Simulation summary

- Zn-precovered Rh(111) (15.9 Zn per nm²) with adsorbed CH, A = 1.01 nm²: rev-vdW-DF2 minimum adsorbate–surface C–Zn distance 1.99 Å, internal C-H bond length of the adsorbate 1.10 Å